Simulation summary

Task: estimate the LDA result for CaWSe4 [I41/a] (remark: doubtful: it includes the strain energy of another functional's geometry).
Answer: ΔEf -0.6 eV/atom

Q: What does r2SCAN give for TiNi3Al5 [Imm2]?
A: The ΔEf is -0.4 eV/atom.

Task: estimate the PBEsol result for YIn2As3 [I4/mmm].
Answer: ΔEf -0.5 eV/atom

Q: What does r2SCAN give for HfSnS2Te2 [Imma]?
A: The ΔEf is -0.7 eV/atom.

Task: estimate the r2SCAN+D4 result for Sb4TeSe3I4 [P3m1].
Answer: ΔEf -0.4 eV/atom

Task: estimate the PBEsol result for BaNbP2 [R-3m].
Answer: ΔEf -0.9 eV/atom

Q: What does PBEsol give for Mg2GeSiO6 [Cc]?
A: The ΔEf is -2.6 eV/atom.

Q: What does r2SCAN give for Ca2HfGeO6 [I4/m]?
A: The ΔEf is -3.1 eV/atom.

Q: What does SCAN give for V3Se2Te4 [P3m1] (remark: doubtful: it includes the strain energy of another functional's geometry)?
A: The ΔEf is -0.5 eV/atom.

Q: What does PBEsol give for In4GaAs3Sb2 [Imm2]?
A: The ΔEf is 0.0 eV/atom.

Q: What does r2SCAN give for Mg2Cd2S2TeSe [Pm]?
A: The ΔEf is -1.1 eV/atom.

Q: What does PBEsol give for Sc2CuAl3 [P3m1]?
A: The ΔEf is -0.4 eV/atom.

Task: estimate the r2SCAN result for Lu3RuGa2Zn3 [P-62m].
Answer: ΔEf -0.5 eV/atom

Q: What does r2SCAN+rVV10 give for Ti3V2 [R-3m] (remark: doubtful: it includes the strain energy of another functional's geometry)?
A: The ΔEf is 0.1 eV/atom.

Q: What does PET-OMat-S (machine-learned potential) give for Co6AgRu2Al6 [Fmmm]?
A: The ΔEf is -0.3 eV/atom.

Task: estimate the r2SCAN result for Ti3CoPd2Ge3 [Amm2].
Answer: ΔEf -0.7 eV/atom

Q: What does PBEsol give for W2B3 [Imm2]?
A: The ΔEf is -0.3 eV/atom.

Q: What does PBEsol give for Cu3Tl2SeS [R3m]?
A: The ΔEf is -0.2 eV/atom.

Task: estimate the LAK result for Sr6TaSe8 [Fm-3m] (remark: doubtful: it includes the strain energy of another functional's geometry).
Answer: ΔEf -1.9 eV/atom

Q: What does rVV10 give for SrAs4O6Br2 [I4/mmm]?
A: The ΔEf is -1.3 eV/atom.

Task: estimate the PBEsol+D3(BJ) result for Si3CO8 [C2] (remark: doubtful: it includes the strain energy of another functional's geometry).
Answer: ΔEf -2.3 eV/atom

Task: estimate the WC result for TlAsH4 [C2] (remark: doubtful: it includes the strain energy of another functional's geometry).
Answer: ΔEf 0.3 eV/atom

Task: estimate the r2SCAN-L result for Fe8Co4GaGe3 [P-43m] (remark: doubtful: it includes the strain energy of another functional's geometry).
Answer: ΔEf -0.1 eV/atom

Task: estimate the HSE06 result for Hf3Mo2Se9Te [P3m1] (remark: doubtful: it includes the strain energy of another functional's geometry).
Answer: ΔEf -1.0 eV/atom

Q: What does RPA@PBEsol give for Mn2B2Sn [Cmmm] (remark: doubtful: it includes the strain energy of another functional's geometry)?
A: The ΔEf is 0.0 eV/atom.

Task: estimate the LDA result for Ga3AlSe3S [P3m1] (remark: doubtful: it includes the strain energy of another functional's geometry).
Answer: ΔEf -0.6 eV/atom

Q: What does r2SCAN give for Cs2Cu2HfSe4 [C2]?
A: The ΔEf is -1.0 eV/atom.

Q: What does r2SCAN+rVV10 give for GeC [P63/mmc]?
A: The ΔEf is 0.8 eV/atom.

Q: What does r2SCAN give for InGa3Al3Sb7 [R3m]?
A: The ΔEf is -0.2 eV/atom.

Task: estimate the MACE-MPA-0 (machine-learned potential) result for MoIrCo3Ni3 [P-4m2].
Answer: ΔEf 0.0 eV/atom

Task: estimate the AM05 result for Na4Ba2SrCaBi4 [C2/m] (remark: doubtful: it includes the strain energy of another functional's geometry).
Answer: ΔEf -0.7 eV/atom

Task: estimate the BEEF-vdW result for HfCoAl5 [P4/mmm].
Answer: ΔEf -0.4 eV/atom